{"formula": "the reaction SiCl4* → SiCl3* + Cl* on Co/Si-terminated CoSi(100) precovered with 0.6 iPr-dad per nm²", "case": "1.56 nm² cell, iPr-dad: 1,4-diisopropyl-1,4-diazabutadiene", "xc": "RPBE//rev-vdW-DF2", "remark": "DFT didn't follow the whole path; the clean surface's cell may differ in width", "ΔE_TS relative to the clean surface (gas-phase reference for both) [eV]": -0.08}
{"formula": "the reaction SiH3CH3* → SiH2CH3* + H* on Si-terminated CoSi2(111) precovered with 9.9 Cl per nm²", "case": "1.12 nm² cell", "xc": "RPBE//rev-vdW-DF2", "remark": "the layer has a lower arrangement that the search missed; the surface itself rearranges; the layer rearranges into a higher form than its reference, and a lower one may exist; may include a further rebuilding of the surface; it binds differently on the clean surface", "ΔE_TS relative to the clean surface (gas-phase reference for both) [eV]": 2.80}
{"formula": "the reaction SiH2I2* → SiH2I* + I* on Si-terminated IrSi(011) (axes b < a < c) precovered with 4.4 PF3 per nm²", "case": "1.57 nm² cell", "xc": "RPBE//rev-vdW-DF2", "remark": "it binds differently on the clean surface; the clean surface's value is doubtful", "ΔE_TS relative to the clean surface (gas-phase reference for both) [eV]": 2.42}
{"formula": "reaction Rh(C2H4)2(acac)* → Rh(C2H4)2* + acac* on Rh(211) precovered with 7.9 O per nm²", "case": "1.78 nm² cell, acac: acetylacetonate", "xc": "rev-vdW-DF2", "remark": "this method missed its lab check on clean surfaces' barriers; the barrier may be too high, as the path starts above the reactants' lowest state; the saddle has no imaginary mode on a rigid slab; the layer rearranges into a higher form than its reference, and a lower one may exist; DFT didn't follow the whole path; it binds differently on the clean surface", "ΔE_TS relative to the clean surface (gas-phase reference for both) [eV]": 2.17}
{"formula": "CH₃C(O)CHC(CH₂)O* → CH₃C(O)CHCCH₂* + O* on Si-terminated PtSi(011) (b < a < c) with 15.8 Si nm⁻² preadsorbed", "case": "1.58 nm² of surface per periodic cell", "xc": "RPBE//rev-vdW-DF2", "remark": "the surface itself rearranges; the layer rearranges into a higher form than its reference, and a lower one may exist; the search may have missed a lower arrangement of the layer; the barrier may be too low, as DFT didn't follow the whole path; the clean surface was searched harder than the layer", "ΔE_TS relative to the clean surface (gas-phase reference for both) [eV]": -0.28}
{"formula": "reaction Ru(C6H6)(tmm)* → Ru(CH2C(CH)CH2)(C6H6)* + H* on Ru(0001) precovered with 3.1 tmm per nm²", "case": "1.59 nm² cell, tmm: trimethylenemethane", "xc": "rev-vdW-DF2", "remark": "this method missed its lab check on clean surfaces' barriers; it binds differently on the clean surface", "ΔE_TS relative to the clean surface (gas-phase reference for both) [eV]": 2.73}
{"formula": "WF₆* → WF₅* + F* over Si-terminated tetragonal WSi₂(112) in the presence of 4.8 CH₃ per nm²", "case": "1.24 nm² of surface per periodic cell", "xc": "optB88-vdW//rev-vdW-DF2", "remark": "the same calculation in rev-vdW-DF2 missed its lab check on clean surfaces' barriers; the layer rearranges into a higher form than its reference, and a lower one may exist; DFT didn't follow the whole path; it binds differently on the clean surface; the clean surface's value is doubtful", "ΔE_TS relative to the clean surface (gas-phase reference for both) [eV]": 1.96}
{"formula": "reaction NiCl2* + Si* → NiCl* + SiCl* on Ni/Si-terminated NiSi(111) precovered with 2.6 Si per nm²", "case": "1.16 nm² of surface per periodic cell", "xc": "optB88-vdW//rev-vdW-DF2", "remark": "the same calculation in rev-vdW-DF2 missed its lab check on clean surfaces' barriers", "ΔE_TS relative to the clean surface (gas-phase reference for both) [eV]": 1.13}
{"formula": "reaction Ni(CH2CHCH2)(Cp)* → Ni(CH2CHCH)(Cp)* + H* on Al/Ni-terminated NiAl(110) precovered with 12.8 Al per nm²", "case": "0.94 nm² of surface per periodic cell", "xc": "rev-vdW-DF2", "remark": "this method missed its lab check on clean surfaces' barriers; the surface itself rearranges; the clean surface was searched harder than the layer; it binds differently on the clean surface", "ΔE_TS relative to the clean surface (gas-phase reference for both) [eV]": -1.37}
{"formula": "the reaction Ti(CH3)Cl3* → Ti(CH2)Cl3* + H* on Al-terminated Al3Ti(110) precovered with 17.1 Al per nm²", "case": "1.4 nm² cell", "xc": "optB88-vdW//rev-vdW-DF2", "remark": "the same calculation in rev-vdW-DF2 missed its lab check on clean surfaces' barriers; the clean surface was searched harder than the layer; DFT didn't follow the whole path", "ΔE_TS relative to the clean surface (gas-phase reference for both) [eV]": 0.75}
{"formula": "reaction Cu(acac)2* → Cu(acac)* + acac* on Al-terminated θ-CuAl2(001) precovered with 1.6 acac per nm²", "case": "1.83 nm² cell, acac: acetylacetonate", "xc": "rev-vdW-DF2", "remark": "this method missed its lab check on clean surfaces' barriers; the saddle has no imaginary mode on a rigid slab; the surface itself rearranges; the layer rearranges into a higher form than its reference, and a lower one may exist; the saddle is mainly another motion than the bond's breaking; the clean surface's value is doubtful", "ΔE_TS relative to the clean surface (gas-phase reference for both) [eV]": 0.30}
{"formula": "the reaction SiH4* → SiH3* + H* on Mo(110) precovered with 6.2 I per nm²", "case": "1.12 nm² cell", "xc": "optB88-vdW//rev-vdW-DF2", "remark": "the same calculation in rev-vdW-DF2 missed its lab check on clean surfaces' barriers; the saddle is mainly another motion than the bond's breaking; the clean surface's value is doubtful; it binds differently on the clean surface", "ΔE_TS relative to the clean surface (gas-phase reference for both) [eV]": 2.13}
{"formula": "surface reaction MoO₂Br₂* → MoO₂Br* + Br* over Si-terminated Mo₃Si(110) with a preadsorbed Br density of 7.4 per nm²", "case": "1.35 nm² of surface per periodic cell", "xc": "optB88-vdW//rev-vdW-DF2", "remark": "the same calculation in rev-vdW-DF2 missed its lab check on clean surfaces' barriers; only an estimate, as no saddle converged; it binds differently on the clean surface", "ΔE_TS relative to the clean surface (gas-phase reference for both) [eV]": 4.04}
{"formula": "SiH₃Cl(ads) → SiH₂Cl(ads) + H(ads) on MoSi₂(112) (tetragonal, Si termination, I precoverage 5.6 nm⁻²)", "case": "1.24 nm² of surface per periodic cell", "xc": "optB88-vdW//rev-vdW-DF2", "remark": "the same calculation in rev-vdW-DF2 missed its lab check on clean surfaces' barriers; the surface itself rearranges; the layer rearranges into a higher form than its reference, and a lower one may exist; the search may have missed a lower arrangement of the layer; it binds differently on the clean surface", "ΔE_TS relative to the clean surface (gas-phase reference for both) [eV]": 0.95}
{"formula": "Rh(CH₂CHCH₂)(CO)₂* → Rh(CO)₂* + CH₂CHCH₂* on the Al/Rh-terminated RhAl(110) surface with 15.8 preadsorbed Al atoms/nm²", "case": "1.01 nm² of surface per periodic cell", "xc": "optB88-vdW//rev-vdW-DF2", "remark": "the same calculation in rev-vdW-DF2 missed its lab check on clean surfaces' barriers; the surface itself rearranges; DFT didn't follow the whole path; the saddle is mainly another motion than the bond's breaking; it binds differently on the clean surface", "ΔE_TS relative to the clean surface (gas-phase reference for both) [eV]": 0.42}
{"formula": "elementary step SiH₄* → SiH₃* + H* on the Si termination of TaSi₂(101̄2) at 9.2 nm⁻² Cl precoverage", "case": "1.53 nm² of surface per periodic cell", "xc": "RPBE//rev-vdW-DF2", "remark": "the layer has a lower arrangement that the search missed; the surface itself rearranges; the layer rearranges into a higher form than its reference, and a lower one may exist; may include a further rebuilding of the surface; the layer is metastable; it binds differently on the clean surface; the top lies below the separated reactants or products", "ΔE_TS relative to the clean surface (gas-phase reference for both) [eV]": 1.87}
{"formula": "surface reaction CH₃CH₂I* → C₂H₅* + I* over Ir(111) in the presence of 3.1 adsorbed acac groups per nm²", "case": "1.61 nm² cell, acac: acetylacetonate", "xc": "RPBE//rev-vdW-DF2", "remark": "the layer has a lower arrangement that the search missed; the layer rearranges into a higher form than its reference, and a lower one may exist; the search may have missed a lower arrangement of the layer; it binds differently on the clean surface; the clean surface's cell may differ in width; further bonds break past the saddle", "ΔE_TS relative to the clean surface (gas-phase reference for both) [eV]": 2.69}
{"formula": "the reaction Sc(Me-amd)Cp2* → ScCp2* + Me-amd* on Al/Sc-terminated Al3Sc(111) precovered with 10.3 Sc per nm²", "case": "2.03 nm² cell, Me-amd: N,N'-dimethylacetamidinate", "xc": "optB88-vdW//rev-vdW-DF2", "remark": "the same calculation in rev-vdW-DF2 missed its lab check on clean surfaces' barriers; the barrier may be far too high, as the path may not begin at the reactant's lowest pose; it binds differently on the clean surface; the clean surface's value is doubtful", "ΔE_TS relative to the clean surface (gas-phase reference for both) [eV]": -2.08}
{"formula": "H₂* → 2 H* on Al/Co-terminated CoAl(110) with 7.7 Cl atoms per nm² preadsorbed", "case": "0.91 nm² of surface per periodic cell", "xc": "r2SCAN+rVV10//rev-vdW-DF2", "remark": "the same calculation in rev-vdW-DF2 missed its lab check on clean surfaces' barriers; the program warned about an electronic state; the slab's lower magnetic state isn't used; the clean surface's value is doubtful; it binds differently on the clean surface", "ΔE_TS relative to the clean surface (gas-phase reference for both) [eV]": 1.08}
{"formula": "the reaction TiBr4* → TiBr3* + Br* on Si-terminated C54-TiSi2(111) precovered with 5.9 I per nm²", "case": "1.36 nm² cell", "xc": "rev-vdW-DF2", "remark": "this method missed its lab check on clean surfaces' barriers; the layer has a lower arrangement that the search missed; the layer rearranges into a higher form than its reference, and a lower one may exist; only an estimate, as no saddle converged; it binds differently on the clean surface", "ΔE_TS relative to the clean surface (gas-phase reference for both) [eV]": 0.58}
{"formula": "H₂* → 2 H* on the (110) facet of Al₃Ta, Al-terminated and precovered with 8.6 Cl per nm²", "case": "1.4 nm² of surface per periodic cell", "xc": "r2SCAN+rVV10//rev-vdW-DF2", "remark": "the same calculation in rev-vdW-DF2 missed its lab check on clean surfaces' barriers; the layer has a lower arrangement that the search missed; the surface itself rearranges; may include a further rebuilding of the surface; the saddle is mainly another motion than the bond's breaking; it binds differently on the clean surface", "ΔE_TS relative to the clean surface (gas-phase reference for both) [eV]": -0.25}
{"formula": "NbI₅* + H* → NbI₄* + HI* at the Si-terminated (101̄2) facet of NbSi₂ with 9.8 H per nm² already preadsorbed", "case": "1.53 nm² of surface per periodic cell", "xc": "RPBE//rev-vdW-DF2", "remark": "the barrier may be too high, as the path starts above the reactants' lowest state; the surface itself rearranges; the layer rearranges into a higher form than its reference, and a lower one may exist", "ΔE_TS relative to the clean surface (gas-phase reference for both) [eV]": 1.82}
{"formula": "fragmentation of surface-bound Al(CH₃)₃ into Al(CH₃)₂ and CH₃ adsorbates on Al-terminated RuAl(100) after preadsorption of 14.9 × 10¹⁴ F atoms/cm²", "case": "1.07 nm² of surface per periodic cell", "xc": "rev-vdW-DF2", "remark": "this method missed its lab check on clean surfaces' barriers; the surface itself rearranges; it binds differently on the clean surface", "ΔE_TS relative to the clean surface (gas-phase reference for both) [eV]": 0.28}
{"formula": "reaction NiCp(NO)* → Ni(NO)* + (Cp)* on Si-terminated NiSi2(111) precovered with 7.8 Cl per nm²", "case": "1.15 nm² of surface per periodic cell", "xc": "r2SCAN+rVV10//rev-vdW-DF2", "remark": "the same calculation in rev-vdW-DF2 missed its lab check on clean surfaces' barriers; the surface itself rearranges; the layer rearranges into a higher form than its reference, and a lower one may exist; the clean surface was searched harder than the layer; only an estimate, as no saddle converged; it binds differently on the clean surface", "ΔE_TS relative to the clean surface (gas-phase reference for both) [eV]": 2.29}
{"formula": "reaction SiH3N(CH3)2* → N(CH3)2* + SiH3* on Ru/Si-terminated CsCl-type RuSi(110) precovered with 12.3 O per nm²", "case": "0.97 nm² of surface per periodic cell", "xc": "rev-vdW-DF2", "remark": "this method missed its lab check on clean surfaces' barriers; the surface itself rearranges; counts from the reactant's rearranged layer; the top may be too high, as its layer is in a higher form than the reactant's; the search may have missed a lower arrangement of the layer; may include a further rebuilding of the surface; it binds differently on the clean surface", "ΔE_TS relative to the clean surface (gas-phase reference for both) [eV]": 2.54}
{"formula": "the reaction SiH3CH3* → CH3* + SiH3* on Ni-terminated δ-Ni2Si(100) (axes b < a < c) precovered with 13.4 Si per nm²", "case": "1.05 nm² cell", "xc": "rev-vdW-DF2", "remark": "this method missed its lab check on clean surfaces' barriers; the surface itself rearranges; it binds differently on the clean surface; the clean surface's value is doubtful", "ΔE_TS relative to the clean surface (gas-phase reference for both) [eV]": 1.98}